Calculated properties

cubic barium zirconate, +1% [111] uniaxial strain
functional: PBEsol
lattice parameter a: 4.189 Å
theoretical density: 6.247 g/cm³
mean nearest-neighbour distance: 2.266 Å
shortest Ba–neighbor distance in the first coordination shell: 2.950 Å
distance from Ba to its farthest first-shell neighbor: 2.975 Å
average lateral strain: -0.271 %
experimental value: unstrained BaZrO3 (cubic perovskite, Pm-3m): a = 4.193 Å; unstrained BaZrO3 (cubic, Pm-3m): density 6.26 g/cm³ (theoretical (X-ray) density)